* VWC [P3m1]: PBEsol (remark: doubtful: it includes the strain energy of another functional's geometry) formation energy -0.33 eV per atom
* ordered Mg0.75Hg0.25Se [Pm]: HSE06+D3(BJ) calculated smallest direct gap 2.181 eV